Computed values

DFT (r2SCAN) predicts that a free-standing 2D crystal of TiAsI (P3m1) (2 ML) (remark: doubtful) has an E_vac − E_CBM of 5.60 eV. DFT-PBE gives a free-standing 2D crystal of BN (boron nitride) (P-6m2) (1 ML) an E_vac − E_CBM of 1.14 eV. Experimentally, BN (cubic, F-43m) has an electron affinity of -0.3 eV. DFT (r2SCAN) predicts that chalcopyrite silver indium diselenide(110) (8.6 Å slab) has an E_vac − E_CBM of 4.46 eV. PBE+D3(BJ) gives a free-standing 2D crystal of BiSbSeTe2 (C2/m) (1 ML) an E_vac − E_CBM of 4.30 eV. DFT-PBEsol predicts that ordered Ga0.5Al0.5N(11-20) (P3m1) (7.9 Å slab) has an E_vac − E_CBM of 3.60 eV. hybrid DFT (HSE06) predicts that a neutral Ga-on-In antisite in a sheet of InGaS2 (36-atom cell) (remark: doubtful) has an E_vac − E_CBM of 3.98 eV. DFT (LDA) predicts that ZnHg2SeTe2(100) (Imm2) (6.6 Å slab) has an E_vac − E_CBM of 4.25 eV. hybrid DFT (HSE06) predicts that B1 potassium fluoride(001) (5.3 Å slab) has an E_vac − E_CBM of 0.86 eV. DFT (r2SCAN) gives the (11-20) surface of Mg3SSeTe (P3m1) (4.2 Å film) an E_vac − E_CBM of 2.89 eV. WC gives a sheet of alpha-PbO (P4/nmm) (1 layer) an E_vac − E_CBM of 1.64 eV. DFT (LDA) gives the (010) surface of Si2N2O (Cmc21) (11.1 Å film) an E_vac − E_CBM of 3.59 eV. DFT (r2SCAN) gives substitutional germanium (Ge_{P}) in a sheet of P (phosphorus) (1/32 substitution) an E_vac − E_CBM of 5.18 eV. DFT-PBEsol gives NiLuP(110) (F-43m) (8.2 Å slab) an E_vac − E_CBM of 3.20 eV. HSEsol predicts that a germanium dopant on a boron site (Ge_{B}) in a sheet of BAs (boron arsenide) (1/16 substitution) (remark: doubtful: the step to a band edge, which was taken from another method's bands, may not hold here) has an E_vac − E_CBM of 4.84 eV. PBE+D3(BJ) gives the (11-20) surface of Cd2Hg2SeTe3 (R3m) (9.3 Å film) an E_vac − E_CBM of 4.04 eV. HSE06@PBE gives a sheet of Hf2ZrS6 (P-31m) (4 layers) an E_vac − E_CBM of 4.92 eV.